{"compound": "Zn2Mn9O13", "space_group": "P-1", "method": "r2SCAN+U", "average Bader charge of Zn [e]": 1.29, "average Bader charge of Mn [e]": 1.62, "average Bader charge of O [e]": -1.32}
{"compound": "Ca3IrZn", "space_group": "P21/c, No. 14", "method": "r2SCAN", "average Bader charge of Ca [e]": 1.24, "average Bader charge of Ir [e]": -2.59, "average Bader charge of Zn [e]": -1.13}
{"compound": "Ba8RhP3Cl4", "space_group": "R-3m", "method": "r2SCAN+rVV10", "average Bader charge of Ba [e]": 1.34, "average Bader charge of Rh [e]": -1.59, "average Bader charge of P [e]": -1.86, "average Bader charge of Cl [e]": -0.88}
{"compound": "NPdTe", "space_group": "P21/c, No. 14", "method": "r2SCAN+rVV10", "average Bader charge of Pd [e]": -0.13, "average Bader charge of N [e]": -0.02, "average Bader charge of Te [e]": 0.15}
{"compound": "AlNi2Zn", "space_group": "P4/mmm, No. 123", "method": "r2SCAN", "average Bader charge of Ni [e]": -1.07, "average Bader charge of Zn [e]": 0.20, "average Bader charge of Al [e]": 1.93}
{"compound": "GeMnTa", "space_group": "P-62m, No. 189", "method": "r2SCAN", "average Bader charge of Ta [e]": 1.00, "average Bader charge of Mn [e]": 0.25, "average Bader charge of Ge [e]": -1.25}
{"compound": "Ni2Sc3", "space_group": "P-3m1, No. 164", "method": "r2SCAN", "average Bader charge of Sc [e]": 1.39, "average Bader charge of Ni [e]": -2.08}
{"compound": "Ag4In", "space_group": "Fdd2", "method": "r2SCAN", "average Bader charge of Ag [e]": -0.11, "average Bader charge of In [e]": 0.44}
{"compound": "orthorhombic MgO6Pb2W", "method": "r2SCAN", "average Bader charge of Pb [e]": 1.43, "average Bader charge of Mg [e]": 1.77, "average Bader charge of W [e]": 3.10, "average Bader charge of O [e]": -1.29}
{"compound": "Co8LaP5", "space_group": "Pmmn, No. 59", "method": "r2SCAN", "average Bader charge of La [e]": 1.54, "average Bader charge of Co [e]": 0.18, "average Bader charge of P [e]": -0.59}
{"compound": "AlVO4", "space_group": "I-4", "method": "r2SCAN", "average Bader charge of Al [e]": 2.59, "average Bader charge of V [e]": 2.37, "average Bader charge of O [e]": -1.24}
{"compound": "CeNaPo2", "space_group": "R-3m, No. 166", "method": "r2SCAN+rVV10", "average Bader charge of Na [e]": 0.85, "average Bader charge of Ce [e]": 1.64, "average Bader charge of Po [e]": -1.24}